Calculated properties

hexagonal Sn₂Pt₄LaCa (P6̄m2), neutral Ca-on-La antisite defect (Ca_La), 32-atom cell, from the pure elements
functional: MACE-MPA-0 (machine-learned potential)
formation energy: 0.8 eV

tetragonal MnFrSb (P4/nmm), P replacing Sb (P_Sb), 1 in 8
functional: r²SCAN
net spin moment of the cell: 0.000 μB
largest spin moment on one atom: 4.393 μB

ZnS (P3m1)
functional: HISS
calculated widest gap near the Fermi level: 3.957 eV
calculated gap between filled and empty levels: 3.957 eV
observed: ZnS (cubic, F-43m): band gap 3.8 eV (single crystal)

tetragonal GaIr₂Ta (I4/mmm), (100) facet, 8.0 Å film
functional: r²SCAN
mean distance to the nearest neighbour: 2.679 Å
distance between the film's outermost nuclei: 6.554 Å
shortest distance between two atoms: 2.636 Å

Li2YLuPt2Ge2 (P-4m2)
functional: PET-OMAD-S (machine-learned potential)
energy of mixing from LiLuPtGe and LiYPtGe in the F-43m structure: 0.184 meV/atom

tetragonal GaCoGe (P4/nmm)
functional: BEEF-vdW
density of states within about 0.2 eV of the Fermi level: 0.365 states/eV per atom
spin polarisation near the Fermi level: 26.30 %
largest spin moment on one atom: 0.538 μB

tetragonal ZnAuFe (P4/nmm), (101) facet, 11.3 Å film
functional: r²SCAN
mean distance to the nearest neighbour: 2.541 Å
distance between the film's outermost nuclei: 10.88 Å
shortest distance between two atoms: 2.370 Å

Fe₂BaH₆, thin (101̄1)-oriented layer, about 9 Å thick (on the ordered crystal's own axes), with Cl for the outermost H
functional: vdW-DF-cx
remark: doubtful: the cells may differ in a second way, such as a distortion that only some of them made, so their differences needn't come from the stated change
work function: 4.7 eV

MoIr (P4/mmm), (110) surface, 7.7 Å film
functional: r2SCAN+SOC
surface energy: 3.3 J/m²

trigonal Cu₂ThP₂ (P3̄m1), (112̄0) facet, 4.0 Å film
functional: HSE12s
ionization potential: 3.7 eV

orthorhombic SrSO₂ (Aea2)
functional: r²SCAN
elastic Debye temperature: 290.9 K

chalcopyrite ZnSiP2 (I-42d), Mo substituting for Zn, 1 in 8
functional: HISS
calculated widest gap near the Fermi level: 1.383 eV
calculated gap between filled and empty levels: 1.383 eV
observed: undoped ZnSiP2 (I-42d): band gap 2.14 eV (124 K, pseudodirect or indirect, weak, E perpendicular to c, possibly defect-related, absorption)

hexagonal Al₂C (P6₃/mmc), (112̄0) facet, 9.3 Å film
functional: vdW-DF-C09
work function: 4.1 eV

SrPtNiGa2 (P4/nmm), neutral Ni vacancy, 30-atom cell
functional: r²SCAN
density of states within about 0.4 eV of the Fermi level: 0.479 states/eV per atom

Li3SbNi2O6 (C2/m), (010) surface, 4.5 Å film
functional: r²SCAN
surface energy: 1.5 J/m²

tetragonal Ti₂ZrHfN₄ (P4mm), (110) facet, 6.6 Å film
functional: GGA-PBEsol
surface energy: 1.4 J/m²

tetragonal GaIn₄P₃Sb₂ (I4̄m2), neutral Sb-on-P antisite defect (Sb_P) (next to 4 In), 30-atom cell, from the pure elements
functional: r²SCAN
formation energy: 0.3 eV

rhombohedral Al₂GaInO₆ (R3̄), Cd replacing In (Cd_In), 1 in 4
functional: HSE
calculated widest gap near the Fermi level: 4.128 eV
calculated gap between filled and empty levels: 0.000 eV
net spin moment of the cell: 1 μB
largest spin moment on one atom: 0.128 μB

tetragonal PtPd₅Yb₂ (I4/mmm)
functional: GGA-PBEsol
density of states within about 0.4 eV of the Fermi level: 4.553 states/eV per atom
shear modulus (Hill average): 54.98 GPa
Young's modulus (Hill average): 146.8 GPa
highest zone-centre vibration of the computed cell: 183.8 cm⁻¹
energy of mixing from YbPt3 and YbPd3 in the Pm-3m structure: -4.572 meV/atom
Poisson's ratio (Hill average): 0.335

orthorhombic Ba₂CdAsBi (Cmc2₁), C replacing As (C_As), 1 in 6
functional: r2SCAN+D3(BJ)
substitution energy: 5.0 eV

monoclinic PuK₂Cl₆ (C2/m), (001) facet, 12.0 Å film
functional: GGA-PBEsol
remark: doubtful: the cells may differ in a second way, such as a distortion that only some of them made, so their differences needn't come from the stated change
surface energy: 0.1 J/m²

Al₃Rh₂Ti, thin (110)-oriented layer, about 8 Å thick (on the ordered crystal's own axes), with Co for the outermost Al
functional: GGA-PBEsol
density of states within about 0.2 eV of the Fermi level: 1.103 states/eV per atom
spin polarisation near the Fermi level: -19.23 %
largest spin moment on one atom: 1.969 μB

orthorhombic Sc₅Sb₄Se (Immm), (010) facet, 8.6 Å film
functional: HSE
work function: 3.7 eV

tetragonal CdAgRbSe₂ (I4̄m2)
functional: HSE
lattice constant a: 6.207 Å
lattice constant b: 6.207 Å
lattice constant c: 14.65 Å
density: 5.456 g/cm³
mean distance to the nearest neighbour: 2.935 Å
mean distance from Cd to its 8 nearest neighbours: 2.924 Å